Au at the Σ3 (112)[1-10] symmetric tilt grain boundary in bcc Mo, substituting for Mo 1.4 Å from the boundary plane, one solute atom per 0.73 nm²
functional: DFT (r2SCAN)
remark: this method missed its lab check
E_seg relative to a substitutional site in bulk Mo (negative if bound): -0.54 eV